Q: What does r2SCAN give for GeS2 in I-42d?
A: The density is 3.12 g/cm³, the energy above competing phases is 7 meV/atom and the cohesive energy is 3.66 eV/atom.
As measured, GeS2 (orthorhombic, Fdd2) has a density of 2.94 g/cm³ (single crystal). As measured, GeS2 (phase not stated) has a cohesive energy of 3.63 eV per atom (heats of formation).

Q: What does r2SCAN give for cubic potassium beryllium fluoride (K₂BeF₄) in Fd3̄m?
A: The density is 2.67 g/cm³, the energy above competing phases is 159 meV/atom and the cohesive energy is 4.45 eV/atom.

Q: What does r2SCAN give for hexagonal magnesium chromium nitride (MgCrN₂) in P6₃/mmc?
A: The density is 5.00 g/cm³, the energy above competing phases is 54 meV/atom and the cohesive energy is 4.51 eV/atom.

Q: What does r2SCAN give for RbPbY4Te4 in R-3m?
A: The density is 5.83 g/cm³, the cohesive energy is 4.37 eV/atom and the states at Fermi level is 0.30 per eV per atom.

Q: What does PBE give for witherite (BaCO3) in Pnma?
A: The density is 4.16 g/cm³, the energy above competing phases is -363 meV/atom and the cohesive energy is 6.11 eV/atom.
Measurements on it find a density of 4.3 g/cm³ (288 K).

Q: What does PBE give for CuPt-ordered Ga2SbAs in R3m?
A: The density is 5.19 g/cm³, the energy above competing phases is 34 meV/atom, the cohesive energy is 2.95 eV/atom and the states at Fermi level is 0.026 per eV per atom.

Q: What does r²SCAN+rVV10 give for Cs2TeSe in Imm2?
A: The density is 3.74 g/cm³, the energy above competing phases is 74 meV/atom and the cohesive energy is 2.76 eV/atom.

Task: estimate the r²SCAN+U result for hexagonal mercury vanadium chloride (HgVCl₃) in P6₃/mmc.
Answer: density 4.46 g/cm³

Q: What does r²SCAN+U give for cubic Ba₂CoTeO₆ in Fm3̄m?
A: The density is 6.82 g/cm³.

Task: estimate the r²SCAN+rVV10 result for Rb2Pb2O3 in I213.
Answer: density 6.48 g/cm³, energy above competing phases -57 meV/atom and cohesive energy 3.77 eV/atom

Task: estimate the r²SCAN+rVV10 result for orthorhombic AsPO₄ in Pnma.
Answer: density 3.79 g/cm³, energy above competing phases -88 meV/atom and cohesive energy 4.92 eV/atom

Q: What does r2SCAN give for V2MoO6 in P42/mnm?
A: The density is 5.26 g/cm³, the energy above competing phases is 2 meV/atom, the cohesive energy is 6.01 eV/atom and the states at Fermi level is 0.39 per eV per atom.

Task: estimate the r2SCAN result for hexagonal beryllium chromium nitride (Be₂CrN₃) in P6₃/mmc.
Answer: density 4.04 g/cm³, energy above competing phases 219 meV/atom, cohesive energy 4.99 eV/atom and states at Fermi level 0.22 per eV per atom

Q: What does PBE give for tetragonal Sn₂GeO₆ in P4₂/mnm?
A: The density is 6.46 g/cm³, the energy above competing phases is 28 meV/atom and the cohesive energy is 4.78 eV/atom.

Q: What does r²SCAN+rVV10 give for monoclinic In₂AlClF₄ in P2?
A: The density is 4.48 g/cm³ and the cohesive energy is 4.37 eV/atom.

Q: What does r²SCAN+rVV10 give for rhombohedral LiCa₄ intermetallic in R3̄m?
A: The density is 1.41 g/cm³ and the cohesive energy is 2.05 eV/atom.

Task: estimate the rev-vdW-DF2 result for monoclinic silver gold bromide (AgAuBr₄) in P2/c.
Answer: density 5.93 g/cm³ and energy above competing phases 21 meV/atom

Task: estimate the r2SCAN result for tetragonal strontium magnesium chromium nitride (SrMg₂CrN₄) in I4̄2m.
Answer: density 3.92 g/cm³, energy above competing phases 69 meV/atom and cohesive energy 4.36 eV/atom

Task: estimate the r2SCAN result for rhombohedral palladium tin antimonide (Pd₂Sn₄Sb₃) in R3̄m (ISPIN = 1).
Answer: density 7.66 g/cm³, cohesive energy 3.38 eV/atom and states at Fermi level 0.451 per eV per atom

Q: What does r2SCAN give for triclinic yttrium hafnium niobium oxide (YHfNbO₆) in P1̄?
A: The density is 6.93 g/cm³ and the cohesive energy is 7.32 eV/atom.

Q: What does r2SCAN give for hexagonal Ta₂VB₄C in P6₃/mmc?
A: The density is 10.68 g/cm³, the energy above competing phases is 23 meV/atom, the cohesive energy is 7.34 eV/atom and the states at Fermi level is 0.24 per eV per atom.

Q: What does r²SCAN+U give for trigonal copper chromium fluoride (Cu₂CrF₉) in P3̄c1?
A: The density is 4.39 g/cm³ and the energy above competing phases is 1 meV/atom.

Task: estimate the r²SCAN+D4 result for Te4I3Cl in P-1.
Answer: density 4.89 g/cm³ and energy above competing phases 47 meV/atom

Q: What does PBE give for trigonal K₂SO₄ in P3̄m1?
A: The density is 2.42 g/cm³, the energy above competing phases is 19 meV/atom and the cohesive energy is 4.32 eV/atom.
Measurements on K2SO4 (orthorhombic, Pnma) find a density of 2662 kg/m³, or 2.662 g/cm³ (298 K).

Task: estimate the r²SCAN+rVV10 result for BaBiAlS4 in P21/c.
Answer: density 4.52 g/cm³ and cohesive energy 4.26 eV/atom

Task: estimate the r²SCAN+U result for triclinic lithium nickel fluoride (Li₄Ni₃F₁₂) in P1̄.
Answer: density 3.80 g/cm³ and energy above competing phases 19 meV/atom

Task: estimate the r²SCAN+U result for Na7Fe3O10 in C2/m.
Answer: density 3.71 g/cm³

Q: What does r2SCAN give for NaLiFe2Cl6 in Pmn21?
A: The density is 2.76 g/cm³, the energy above competing phases is 42 meV/atom and the cohesive energy is 3.43 eV/atom.

Q: What does r²SCAN+rVV10 give for hexagonal LaCo₃Ni₂ intermetallic in P6/mmm?
A: The density is 8.49 g/cm³, the energy above competing phases is 106 meV/atom, the cohesive energy is 4.87 eV/atom and the states at Fermi level is 0.93 per eV per atom.

Task: estimate the r²SCAN+rVV10 result for Mn4Rh4IrSb in R3m.
Answer: density 10.92 g/cm³, energy above competing phases 34 meV/atom, cohesive energy 5.24 eV/atom and states at Fermi level 0.37 per eV per atom

Q: What does r2SCAN give for rhombohedral samarium oxide (Sm₂O₃) in R3̄c?
A: The density is 7.29 g/cm³ and the energy above competing phases is 49 meV/atom.
In the lab, Sm2O3 (phase not stated) shows a density of 7.6 g/cm³.

Task: estimate the r²SCAN+rVV10 result for 1T-NbTe2 in P-3m1 (no spin).
Answer: density 7.10 g/cm³, cohesive energy 4.44 eV/atom and states at Fermi level 0.655 per eV per atom
Experimentally, NbTe2 (hexagonal) has a density of 7.6 g/cm³ (298 K).